{"compound": "NbCoB2 (niobium cobalt boride)", "space_group": "Pnma", "method": "r²SCAN", "niobium electric field gradient (Vzz) [×10²¹ V/m²]": -3.88, "electric field gradient asymmetry η at the niobium nucleus": 0.26, "Nb quadrupolar coupling constant CQ (absolute value) [MHz]": 30.0, "highest ν_NQR(Nb) [MHz]": 4.97, "cobalt electric field gradient (Vzz) [×10²¹ V/m²]": 5.34, "electric field gradient asymmetry η at the cobalt nucleus": 0.66}
{"compound": "Na2BaVSe4 (sodium barium vanadium selenide)", "space_group": "I-42m", "method": "r²SCAN+rVV10", "volume [A^3/atom]": 27.9}
{"compound": "BaSnTeO6", "space_group": "P312", "method": "r²SCAN + SOC", "hole-band spin splitting [meV]": 27, "spin-orbit-induced spin splitting in the conduction band [meV]": 0.00}
{"compound": "Mg-Cr-Al compound Mg14CrAl", "space_group": "P-6m2", "method": "r²SCAN", "number of electrons in occupied 3d states per Cr atom": 5.2, "occupied Cr 3d band centre relative to EF [eV]": -1.94, "number of electrons in occupied 3p states per Al atom": 3.6, "occupied Al 3p band centre relative to EF [eV]": -2.60}